Calculated properties

Within a mean-field microkinetic model on rev-vdW-DF2 (worse than guessing on published processes), thermal ALD of W on W(110) from WCl6, then CH3CH2I, then H2 (doses: 10 Pa for 2 s then 100 Pa for 10 s then 100 Pa for 10 s, with 5 s purges) (remark: this model missed its lab check; no growth of W; that may be false, as this functional puts deposition too far uphill) is found to have a net W GPC at 200 °C of 0.00 atoms/nm².